DFT results

We ran HSEsol on monoclinic Al5Cu2NiIr2 (Cm) (in the unit cell of Co2NiCu2Al5) and found that its calculated bandgap energy is 0.0 eV.